Calculated properties

[RPBE on rescaled PBEsol geometries] Cu (Fm-3m, cubic), atomic Cl adsorbate on the (111)-oriented surface, unreconstructed, with the A step (close-packed, with a square microfacet), on the vicinal (557) surface with terraces 12.4 Å wide, one Cl per 7.6 Å of step, with Cl at the step, bonded to 2 Cu of the step's edge (remark: not checked against measurements): relative energy ΔE with respect to the most favorable terrace site = -0.38 eV